Computed values

LiYTe2 (lithium yttrium telluride) in I41/amd
functional: PBEsol
elastic stiffness c13: 14.62 GPa
elastic stiffness c33: 64.39 GPa
elastic stiffness c44: 18.44 GPa
Poisson's ratio from the Hill-averaged bulk and shear moduli: 0.247
aggregate compressional wave velocity VP: 3.764 km/s
transverse elastic wave velocity in the polycrystal: 2.182 km/s

MgZn2Se3 (magnesium zinc selenide) in P31m
functional: PBEsol
elastic stiffness c13: 37.75 GPa
elastic stiffness c33: 102.7 GPa
elastic stiffness c44: 18.21 GPa
Poisson's ratio from the Hill-averaged bulk and shear moduli: 0.334
aggregate compressional wave velocity VP: 4.346 km/s
transverse elastic wave velocity in the polycrystal: 2.172 km/s

BaVNiP2 in I-4m2
functional: PBEsol
elastic stiffness c13: 54.15 GPa
elastic stiffness c33: 108.4 GPa
elastic stiffness c44: 45.70 GPa
max. atomic spin moment ms: 0.865 μ_B
Poisson's ratio from the Hill-averaged bulk and shear moduli: 0.257
aggregate compressional wave velocity VP: 5.139 km/s

Ag2ZnBr4 (silver zinc bromide) in I-4
functional: PBEsol
elastic stiffness c13: 12.32 GPa
elastic stiffness c33: 16.93 GPa
elastic stiffness c44: 6.98 GPa
Poisson's ratio from the Hill-averaged bulk and shear moduli: 0.336
aggregate compressional wave velocity VP: 2.165 km/s
transverse elastic wave velocity in the polycrystal: 1.077 km/s

Ba2H2Se in P-3m1
functional: LDA
elastic stiffness c13: 26.18 GPa
elastic stiffness c33: 64.45 GPa
elastic stiffness c44: 21.60 GPa
Poisson's ratio from the Hill-averaged bulk and shear moduli: 0.276
aggregate compressional wave velocity VP: 3.695 km/s
transverse elastic wave velocity in the polycrystal: 2.055 km/s

intermetallic Sr2PdAg in R3m
functional: HSE06
elastic stiffness c13: 8.78 GPa
elastic stiffness c33: 24.33 GPa
elastic stiffness c44: 6.05 GPa
Poisson's ratio from the Hill-averaged bulk and shear moduli: 0.339
aggregate compressional wave velocity VP: 2.729 km/s
transverse elastic wave velocity in the polycrystal: 1.346 km/s

intermetallic Cu3PdNi4 in R-3m
functional: PBEsol
elastic stiffness c13: 119.6 GPa
elastic stiffness c33: 354.8 GPa
elastic stiffness c44: 65.02 GPa
maximum zone-centre vibrational frequency of the computational cell: 310.1 cm-1
max. atomic spin moment ms: 0.440 μ_B
PdNi–CuNi mixing energy (R-3m endmembers as reference): 1.364 meV/atom

S2Se2VW in P-6m2
functional: rVV10
elastic stiffness c13: 12.15 GPa
elastic stiffness c33: 53.63 GPa
elastic stiffness c44: 11.18 GPa
max. atomic spin moment ms: 0.902 μ_B
Poisson's ratio from the Hill-averaged bulk and shear moduli: 0.258

intermetallic YMnPb in P63/mmc
functional: PBEsol
elastic stiffness c13: 35.17 GPa
elastic stiffness c33: 81.07 GPa
elastic stiffness c44: 49.09 GPa
max. atomic spin moment ms: 3.446 μ_B
Poisson's ratio from the Hill-averaged bulk and shear moduli: 0.251
aggregate compressional wave velocity VP: 3.684 km/s

Ti2Pt2InSb (titanium platinum indium antimonide) in I-42d
functional: PBEsol
elastic stiffness c13: 117.3 GPa
elastic stiffness c33: 207.7 GPa
elastic stiffness c44: 64.99 GPa
Poisson's ratio from the Hill-averaged bulk and shear moduli: 0.330
aggregate compressional wave velocity VP: 4.662 km/s
transverse elastic wave velocity in the polycrystal: 2.347 km/s

intermetallic NbCu2Al in P4mm
functional: PBEsol
elastic stiffness c13: 139.3 GPa
elastic stiffness c33: 186.8 GPa
elastic stiffness c44: 118.7 GPa
polarization-averaged intraband plasma energy: 5.119 eV
ωp (basal plane): 5.346 eV
ħω_p,c: 4.630 eV

LaLuS2 (lanthanum lutetium sulfide) in R-3m
functional: PBEsol
elastic stiffness c13: 83.58 GPa
elastic stiffness c33: 132.5 GPa
elastic stiffness c44: 83.85 GPa
polarization-averaged intraband plasma energy: 5.482 eV
ωp (basal plane): 5.475 eV
ħω_p,c: 5.497 eV

PbHg2MgTe4 (lead mercury magnesium telluride) in I-4
functional: PBEsol
elastic stiffness c13: 32.32 GPa
elastic stiffness c33: 41.45 GPa
elastic stiffness c44: 1.39 GPa
Poisson's ratio from the Hill-averaged bulk and shear moduli: 0.458

intermetallic RhCu2In in P4/mmm
functional: PBEsol
elastic stiffness c13: 125.3 GPa
elastic stiffness c33: 218.3 GPa
elastic stiffness c44: 86.74 GPa
Poisson's ratio from the Hill-averaged bulk and shear moduli: 0.312
aggregate compressional wave velocity VP: 5.039 km/s
transverse elastic wave velocity in the polycrystal: 2.632 km/s

CaCrMnP2 in I-4m2
functional: PBEsol
elastic stiffness c13: 56.54 GPa
elastic stiffness c33: 127.8 GPa
elastic stiffness c44: 91.53 GPa
max. atomic spin moment ms: 1.638 μ_B
Poisson's ratio from the Hill-averaged bulk and shear moduli: 0.200
aggregate compressional wave velocity VP: 6.670 km/s

BeHgS2 (beryllium mercury sulfide) in P-4m2
functional: PBEsol
elastic stiffness c13: 65.04 GPa
elastic stiffness c33: 119.7 GPa
elastic stiffness c44: 40.17 GPa
Poisson's ratio from the Hill-averaged bulk and shear moduli: 0.321
aggregate compressional wave velocity VP: 4.450 km/s
transverse elastic wave velocity in the polycrystal: 2.287 km/s

intermetallic BaMgAu2 in R-3m
functional: PBEsol
elastic stiffness c13: 28.52 GPa
elastic stiffness c33: 63.95 GPa
elastic stiffness c44: 19.00 GPa
Poisson's ratio from the Hill-averaged bulk and shear moduli: 0.300
aggregate compressional wave velocity VP: 2.964 km/s
transverse elastic wave velocity in the polycrystal: 1.585 km/s

intermetallic Zr2AgCd in P4/mmm
functional: PBEsol
elastic stiffness c13: 93.84 GPa
elastic stiffness c33: 159.2 GPa
elastic stiffness c44: 73.40 GPa
Poisson's ratio from the Hill-averaged bulk and shear moduli: 0.347

BaSrCa2As2O in I4mm
functional: PBEsol
elastic stiffness c13: 25.41 GPa
elastic stiffness c33: 87.03 GPa
elastic stiffness c44: 28.28 GPa
Poisson's ratio from the Hill-averaged bulk and shear moduli: 0.222
aggregate compressional wave velocity VP: 4.741 km/s
transverse elastic wave velocity in the polycrystal: 2.835 km/s

EuIr3B2 (europium iridium boride) in P6/mmm
functional: PBEsol
elastic stiffness c13: 164.9 GPa
elastic stiffness c33: 442.4 GPa
elastic stiffness c44: 139.0 GPa
max. atomic spin moment ms: 6.656 μ_B
Poisson's ratio from the Hill-averaged bulk and shear moduli: 0.269
aggregate compressional wave velocity VP: 5.272 km/s

intermetallic La2CuZn in R3m
functional: rVV10
elastic stiffness c13: 17.59 GPa
elastic stiffness c33: 29.91 GPa
elastic stiffness c44: 16.43 GPa
Poisson's ratio from the Hill-averaged bulk and shear moduli: 0.241
aggregate compressional wave velocity VP: 2.967 km/s
transverse elastic wave velocity in the polycrystal: 1.732 km/s

BaBi2S4 in R-3m
functional: rVV10
elastic stiffness c13: 26.82 GPa
elastic stiffness c33: 47.61 GPa
elastic stiffness c44: 24.74 GPa
Poisson's ratio from the Hill-averaged bulk and shear moduli: 0.271

Ti2Sn3C5 (titanium tin carbide) in R3m
functional: PBEsol
elastic stiffness c13: 98.46 GPa
elastic stiffness c33: 197.1 GPa
elastic stiffness c44: 63.11 GPa
Poisson's ratio from the Hill-averaged bulk and shear moduli: 0.306
aggregate compressional wave velocity VP: 6.325 km/s
transverse elastic wave velocity in the polycrystal: 3.342 km/s

TiPd2Sb (titanium palladium antimonide) in P4/mmm
functional: HSE06
elastic stiffness c13: 111.4 GPa
elastic stiffness c33: 259.2 GPa
elastic stiffness c44: 41.59 GPa
Poisson's ratio from the Hill-averaged bulk and shear moduli: 0.349
aggregate compressional wave velocity VP: 4.891 km/s
transverse elastic wave velocity in the polycrystal: 2.358 km/s

Hf2ZnN (hafnium zinc nitride) in R-3m
functional: r²SCAN
elastic stiffness c13: 99.72 GPa
elastic stiffness c33: 235.7 GPa
elastic stiffness c44: 98.26 GPa
Poisson's ratio from the Hill-averaged bulk and shear moduli: 0.245
aggregate compressional wave velocity VP: 4.862 km/s
transverse elastic wave velocity in the polycrystal: 2.824 km/s

TiPtNi2 in P4/mmm
functional: PBEsol
elastic stiffness c13: 171.6 GPa
elastic stiffness c33: 346.0 GPa
elastic stiffness c44: 150.8 GPa
polarization-averaged intraband plasma energy: 2.609 eV
ωp (basal plane): 2.709 eV
ħω_p,c: 2.396 eV

intermetallic MgIrZn2 in P4/mmm
functional: HSE06
elastic stiffness c13: 100.5 GPa
elastic stiffness c33: 174.6 GPa
elastic stiffness c44: 74.70 GPa
Poisson's ratio from the Hill-averaged bulk and shear moduli: 0.314
aggregate compressional wave velocity VP: 4.465 km/s
transverse elastic wave velocity in the polycrystal: 2.325 km/s

AlPSeZn in R3m
functional: PBEsol
elastic stiffness c13: 42.50 GPa
elastic stiffness c33: 143.1 GPa
elastic stiffness c44: 32.65 GPa
Poisson's ratio from the Hill-averaged bulk and shear moduli: 0.288
aggregate compressional wave velocity VP: 5.638 km/s
transverse elastic wave velocity in the polycrystal: 3.076 km/s

intermetallic Mg2ZrLi in P4/mmm
functional: PBEsol
elastic stiffness c13: 26.48 GPa
elastic stiffness c33: 45.20 GPa
elastic stiffness c44: 40.62 GPa
polarization-averaged intraband plasma energy: 4.539 eV
ωp (basal plane): 5.065 eV
ħω_p,c: 3.240 eV

intermetallic Y2CuZn in P4/mmm
functional: HSE06
elastic stiffness c13: 43.29 GPa
elastic stiffness c33: 105.7 GPa
elastic stiffness c44: 38.60 GPa
Poisson's ratio from the Hill-averaged bulk and shear moduli: 0.260
aggregate compressional wave velocity VP: 4.439 km/s
transverse elastic wave velocity in the polycrystal: 2.530 km/s

CaHMgP in P4/nmm
functional: PBEsol
elastic stiffness c13: 31.73 GPa
elastic stiffness c33: 53.94 GPa
elastic stiffness c44: 30.92 GPa
Poisson's ratio from the Hill-averaged bulk and shear moduli: 0.228
aggregate compressional wave velocity VP: 6.192 km/s
transverse elastic wave velocity in the polycrystal: 3.674 km/s

AsClTe in P3m1
functional: rVV10
elastic stiffness c13: 21.87 GPa
elastic stiffness c33: 42.80 GPa
elastic stiffness c44: 17.89 GPa
Poisson's ratio from the Hill-averaged bulk and shear moduli: 0.265